First-principles data

According to B2GP-PLYP-D3(BJ)//ωB97X-D3(BJ), the gas-phase dissociative electron attachment e⁻ + BHMeCl → BHMe⁻ + Cl (remark: not checked against measurements) has a 0 K thermochemical threshold energy of 5.39 eV.

According to CCSD(T)//ωB97X-D3(BJ), the gas-phase ion-pair formation e⁻ + AlMe(OiPr) → Al(OiPr)⁺ + CH3⁻ + e⁻ (remark: not checked against measurements) has a 0 K thermochemical threshold energy of 9.87 eV.

At the ωB97M-V//ωB97X-D3(BJ) level, the gas-phase ion-pair formation e⁻ + ZrF4(PMe3) → ZrF3(PMe3)⁺ + F⁻ + e⁻ (remark: not checked against measurements) shows a 0 K thermochemical threshold energy of 8.86 eV.

At the PBE0-D3(BJ)//ωB97X-D3(BJ) level, formation of the SH⁺ fragment ion via e⁻ + Sb(SH) → Sb + SH⁺ + 2e⁻ in the gas phase (remark: not checked against measurements) shows a 0 K thermochemical threshold energy of 12.80 eV.

According to r2SCAN-D4//ωB97X-D3(BJ), the dissociative attachment process e + SiS2 → S + SiS⁻ in the gas phase (remark: not checked against measurements) has a 0 K thermochemical threshold energy of 3.02 eV.

At the PBE0-D3(BJ)//ωB97X-D3(BJ) level, the gas-phase dissociative electron attachment e⁻ + SiF3O → SiF3⁻ + O (remark: not checked against measurements) shows a 0 K thermochemical threshold energy of 2.51 eV.

According to B2GP-PLYP-D3(BJ)//ωB97X-D3(BJ), the gas-phase dissociative electron attachment e⁻ + GaMe2I → GaMe2⁻ + I (remark: not checked against measurements) has a 0 K thermochemical threshold energy of 2.54 eV.

At the CCSD(T)//ωB97X-D3(BJ) level, the dissociative attachment process e + ZnH(SiH3) → H + Zn(SiH3)⁻ in the gas phase (remark: not checked against measurements) shows a 0 K thermochemical threshold energy of 1.94 eV.